DFT results

| Crystal | Symmetry | Method | Result |
|---|---|---|---|
| CsCuHfTe2S | Cmcm | r2SCAN+rVV10 | average QTAIM atomic volume of Cs 35.4 Å^3; average QTAIM atomic volume of Cu 13.8 Å^3; average QTAIM atomic volume of Hf 14.1 Å^3; average QTAIM atomic volume of Te 40.3 Å^3; average QTAIM atomic volume of S 25.9 Å^3 |
| monoclinic Lu(TeO<sub>3</sub>)F | P2<sub>1</sub>/m | r2SCAN | average QTAIM atomic volume of Lu 11.7 Å^3; average QTAIM atomic volume of Te 23.5 Å^3; average QTAIM atomic volume of O 16.2 Å^3; average QTAIM atomic volume of F 17.2 Å^3 |